Calculated properties

ScPdAu<sub>4</sub> (space group No. 12); DFT-LDA; atomic volume 16.4 Å3/atom
Ti<sub>4</sub>Zn (space group No. 139); DFT (PBEsol); minimum optical phonon frequency ω<sub>min</sub> at the Γ point (imaginary modes negative) 111.7 cm⁻¹